Relaxed structures from a DFT study of the reaction AlCl3* → AlCl2* + Cl* on Al/Ni-terminated NiAl(110) precovered with 2.4 dmap per nm²

They can include metastable forms and reference structures, such as a clean host or a free molecule. Learned potentials proposed many of the starting structures, and made any amorphous part.

A slab (Al56C20H48N4Ni56O4), relaxed in rev-vdW-DF2 with the first 56 atoms held:
188
Lattice="14.112 0 0 -4.704 11.6418 0 0 0 25" pbc="T T F"
Ni 0 0 6
Ni 7.056 0 6
Al 4.704 0.832 6
Al 11.76 0.832 6
Ni 2.352 1.663 6
Ni 9.408 1.663 6
Al 0 2.495 6
Al 7.056 2.495 6
Ni 4.704 3.326 6
Ni 11.76 3.326 6
Al 2.352 4.158 6
Al 9.408 4.158 6
Ni 0 4.989 6
Ni 7.056 4.989 6
Al -2.352 5.821 6
Al 4.704 5.821 6
Ni 2.352 6.652 6
Ni 9.408 6.652 6
Al 0 7.484 6
Al 7.056 7.484 6
Ni -2.352 8.316 6
Ni 4.704 8.316 6
Al 2.352 9.147 6
Al 9.408 9.147 6
Ni 0 9.979 6
Ni 7.056 9.979 6
Al -2.352 10.81 6
Al 4.704 10.81 6
Ni 3.528 0 8.037
Ni 10.584 0 8.037
Al 1.176 0.832 8.037
Al 8.232 0.832 8.037
Ni 5.88 1.663 8.037
Ni 12.936 1.663 8.037
Al 3.528 2.495 8.037
Al 10.584 2.495 8.037
Ni 1.176 3.326 8.037
Ni 8.232 3.326 8.037
Al -1.176 4.158 8.037
Al 5.88 4.158 8.037
Ni 3.528 4.989 8.037
Ni 10.584 4.989 8.037
Al 1.176 5.821 8.037
Al 8.232 5.821 8.037
Ni -1.176 6.652 8.037
Ni 5.88 6.652 8.037
Al 3.528 7.484 8.037
Al 10.584 7.484 8.037
Ni 1.176 8.316 8.037
Ni 8.232 8.316 8.037
Al -1.176 9.147 8.037
Al 5.88 9.147 8.037
Ni -3.528 9.979 8.037
Ni 3.528 9.979 8.037
Al 1.176 10.81 8.037
Al 8.232 10.81 8.037
Al 11.756 0.819 10.03
Ni 9.436 1.659 10.025
Al 7.055 2.488 10.044
Ni 4.702 3.34 10.036
Al 4.697 5.821 10.044
Ni 2.346 6.65 10.019
Al 0.005 7.491 10.043
Ni -2.345 8.313 10.027
Ni 4.698 8.319 10.009
Ni 7.068 9.973 10.022
Al -2.348 10.798 10.05
Al 4.703 10.808 10.027
Ni -4.694 11.627 10.024
Al 4.713 0.838 10.059
Ni 2.364 1.666 10.127
Al 0.005 2.489 10.063
Ni 11.739 3.311 10.132
Al 2.355 4.153 10.072
Al 9.408 4.152 10.056
Ni 0.009 4.988 10.063
Al -2.348 5.811 10.076
Ni 9.411 6.639 10.078
Al 7.066 7.476 10.071
Al 2.353 9.145 10.069
Al 9.414 9.135 10.063
Ni 0.023 9.977 10.06
Ni 2.325 11.625 10.098
Ni 7.04 4.974 10.167
Ni 12.906 1.596 11.917
Ni 8.302 3.237 11.934
Ni 5.788 6.717 11.938
Ni 3.562 9.994 11.947
Ni -1.132 11.595 11.925
Ni 5.898 11.599 11.941
Ni 5.889 1.689 11.976
Ni 1.113 3.413 11.998
Ni 3.553 4.996 11.973
Ni 10.469 5.056 11.991
Ni -1.139 6.689 11.963
Ni 1.16 8.332 11.975
Ni 8.25 8.325 12
Ni -3.523 9.976 11.992
Al 8.254 0.817 12.115
Al 5.875 9.151 12.135
Al 1.169 0.787 12.196
Al -1.187 4.168 12.18
Al 1.187 5.861 12.174
Al 3.49 7.504 12.175
Al 10.608 7.51 12.173
Al -1.186 9.151 12.195
Al 8.248 10.808 12.176
Al 3.549 2.488 12.255
Al 5.884 4.148 12.29
Al 8.192 5.846 12.272
Al 1.195 10.808 12.519
Al 10.582 2.345 12.581
O 1.959 2.039 13.452
O 11.491 3.861 13.472
O 6.98 5.156 13.606
O 1.606 11.104 14.217
H 1.719 4.293 14.836
H 5.312 11.387 14.771
H 11.733 0.193 14.945
H 2.85 0.38 14.943
N 10.388 1.815 14.923
H 0.495 2.088 14.877
C 1.601 2.131 14.867
C 11.318 4.09 14.893
H -1.792 5.998 14.876
H 8.329 1.355 14.954
H 8.689 3.086 14.977
H 10.308 4.519 15.01
C 6.918 5.287 15.046
H 5.884 7.154 14.971
H 6.667 9.297 14.988
N 7.906 7.607 15.099
H 8.413 9.649 15.108
H 4.804 4.89 15.194
H 0.573 6.733 15.162
C 10.714 0.426 15.282
H 5.828 3.428 15.253
H 9.444 6.19 15.321
H 2.944 6.634 15.251
H 9.963 7.879 15.317
H -0.017 10.382 15.286
C 9.014 2.112 15.363
H 12.371 2.294 15.364
C 2.08 3.447 15.441
H -0.748 4.632 15.35
C -1.763 5.052 15.438
H -0.291 8.255 15.416
C 1.015 10.765 15.446
C 11.37 2.72 15.541
H 3.179 3.484 15.458
H 7.858 4.872 15.451
C 6.788 6.748 15.46
N 1.811 8.383 15.493
C 7.61 8.985 15.463
H -2.521 9.879 15.488
C 2.153 0.906 15.617
C 5.749 4.476 15.579
H 3.885 8.113 15.576
C 9.176 7.195 15.667
C 0.577 7.665 15.745
H 5.148 1.18 15.783
C 2.963 7.57 15.833
N -3.589 11.604 16.025
C 1.849 9.683 16.144
H 2.893 10.041 16.137
C 5.644 0.367 16.332
H 10.639 0.281 16.379
C -2.989 10.325 16.38
H 2.744 1.239 16.502
H 8.946 2.1 16.47
H 1.718 3.557 16.477
H -1.964 5.264 16.501
H 6.658 0.704 16.599
H 11.209 2.795 16.637
H 6.614 6.769 16.565
H 7.503 9.103 16.568
H 5.726 4.501 16.68
H 9.166 7.197 16.784
H 0.449 7.414 16.828
H -3.766 9.644 16.751
H -0.118 1.453 16.867
H 3.001 7.304 16.918
C 0.334 0.487 17.135
H 1.532 9.6 17.214
H -2.216 10.426 17.178
H 5.085 0.172 17.261
H 8.929 11.431 17.384
H 0.954 0.645 18.049
